Simulation summary

Within r2SCANh, AlCa16Ge15O48 (P-1) is found to have an atomic volume of 10.2 Å3/atom.
inverse spinel Ga2NiO4 (Imma) was studied in r2SCAN+U, where its atomic volume equals 10.1 Å3/atom.
Within r2SCAN meta-GGA, the (11-21) face of CrSi2-type TaGe2 (remark: on (11−21), next to Ge and Ta) is found to have a r2SCAN E_act for surface dissociation of N2 (gas-phase initial state) of 0.57 eV, a r2SCAN E_act for N2_ads dissociation of 1.55 eV, a r²SCAN transition state energy for dissociative chemisorption of N2 of 0.575 eV and a DFT-r2SCAN energy of side-by-side N2 dissociation products of -1.63 eV.
Within r2SCAN+rVV10, Rh2Pt3Se10 (P-3m1) is found to have a B0 of 55 GPa.
Within rev-vdW-DF2, Zr8Mo15O64S (Cm) is found to have a formation energy from the elements of -2.44 eV/atom.
MnYB (P4/nmm) was studied in r2SCAN meta-GGA, where its atomic volume equals 16.8 Å3/atom.
La4S2Cl3 (P-3m1) was studied in r2SCAN+rVV10, where its total magnetic moment per atom equals 0.00 μ_B/atom.
Mo8RhMn7Sr16O48 (P1) was studied in r2SCAN+U (remark: the magnetic order is undecided), where its total magnetic moment per atom equals 0.00 μ_B/atom.
Tm2GeS (I41/amd) was studied in r2SCAN meta-GGA, where its atomic volume equals 22.2 Å3/atom.
Sc4S (R-3m) was studied in r2SCAN+rVV10, where its total magnetic moment per atom equals 0.00 μ_B/atom.
Within r2SCAN meta-GGA, Hf3Al3C5 (P63/mmc) is found to have a B0 of 213 GPa.
FeN2 (Pnnm) was studied in r2SCAN meta-GGA, where its crystallographic density Dx equals 5.77 g cm⁻³, its ΔE vs. competing phases equals 269 meV per atom, its crystal binding energy relative to isolated atoms equals 4.58 eV/atom and its DOS(EF) equals 0.22 per eV per atom.
Within r2SCAN meta-GGA, Au2AsP2 (C2/m) is found to have a crystallographic density Dx of 8.78 g cm⁻³, a ΔE vs. competing phases of -31 meV per atom, a crystal binding energy relative to isolated atoms of 3.45 eV/atom and a DOS(EF) of 0.01 per eV per atom.
La5PSe4 (I4/mmm) was studied in r2SCAN+rVV10, where its formation energy from the elements equals -2.21 eV/atom.
olivine-type Mg2SiSe4 (start: r²SCAN) was studied in G₀W₀@r2SCAN, where its min. Eg^dir (G0W0, r2SCAN start) equals 3.85 eV and its Eg,dir − Eg (G0W0 on r2SCAN) equals 0.00 eV.
Within r2SCAN+rVV10, kesterite SnZnAg2Te4 is found to have a crystallographic density Dx of 5.97 g cm⁻³, a ΔE vs. competing phases of 16 meV per atom and a crystal binding energy relative to isolated atoms of 2.90 eV/atom.
Within r2SCAN meta-GGA, half-Heusler BiPdY is found to have an elastic shear modulus of 42 GPa and an E-modulus of 109 GPa.
In the lab, TiB (Pnma) shows a density of 4.56 g/cm³ and a cohesive energy of 279 kcal/mol, or 6.05 eV per atom (298 K). Within r2SCAN meta-GGA, TiB (Cmcm) (no spin) is found to have a crystallographic density Dx of 4.60 g cm⁻³, a crystal binding energy relative to isolated atoms of 6.33 eV/atom and a DOS(EF) of 0.464 per eV per atom.
Within r2SCAN meta-GGA, the (0001) surface of Co2AlSi2 (P-3m1) (no spin) is found to have a surface energy γ of 1.78 J m⁻².
The point defect Mg_i in PbS (Cmcm) was studied in a hydrogen-like model (on r2SCAN+rVV10's band mass) (remark: a hydrogen-like estimate), where its depth of the donor charge transition level from the CBM equals 0.00 eV and its trap depth of the deepest defect level, relative to the nearest band edge equals 0.00 eV.
A neutral O vacancy in AgReO4 (I41/a) (O-rich) was studied in r2SCAN meta-GGA, where its E_form equals 3.84 eV.
Y2ZrPd3Al3 (Amm2) was studied in r2SCAN+rVV10, where its atomic volume equals 19.0 Å3/atom.
Within r2SCAN meta-GGA, Tb2RhAl4Si2 (I4/mmm) is found to have an elastic shear modulus of 68 GPa and an E-modulus of 166 GPa.
Within r2SCAN meta-GGA, the (10-1) face of ZrHf2C2 (C2/m) is found to have a surface energy γ of 2.03 J m⁻².
Within PBE0, AuAgF4 (I4/mcm) is found to have a calculated bandgap energy of 4.22 eV.
The point defect Sb_Sn in Sn3O4 (P21/c) was studied in derived from HSE06, and from the study of a defect (r2SCAN+rVV10, against HSE06's band edges), where its ionised-donor formation energy ΔEf at the CB minimum equals 1.94 eV.
Within r2SCAN meta-GGA, AlFe2O6 (P321) (remark: the magnetic order is undecided) is found to have a largest site-resolved magnetic moment of 2.94 μB, a μ_0M_s of 0.15 T, an unsigned degree of spin polarisation at EF of 83 % and an energetic preference for ferromagnetism over the lowest-lying alternative ordering of -54 meV per magnetic atom.
Pt3Bi3O11 (Pn-3) was studied in r2SCAN meta-GGA, where its crystallographic density Dx equals 11.07 g cm⁻³, its ΔE vs. competing phases equals -41 meV per atom, its crystal binding energy relative to isolated atoms equals 4.24 eV/atom and its DOS(EF) equals 0.35 per eV per atom.
Within r2SCAN+rVV10, TiN4O12 (P21/c) is found to have a calculated bandgap energy of 3.32 eV.
Within r2SCAN meta-GGA, the point defect Al_i in In6Cd3Mg2 (P-1) is found to have a single-Al insertion potential of -0.25 V, a V(host + one Al atom) − V(host) of 34.6 Å³ and a total magnetic moment of the cell with one extra Al atom relative to the pristine cell of 0.00 μB.
Within r2SCAN+rVV10, LiPbI3 (P21/m) is found to have a crystallographic density Dx of 5.10 g cm⁻³, a ΔE vs. competing phases of 19 meV per atom and a crystal binding energy relative to isolated atoms of 2.76 eV/atom.
Within r2SCAN meta-GGA, Ti13Mg5O30 (Pm) is found to have an atomic volume of 11.4 Å3/atom.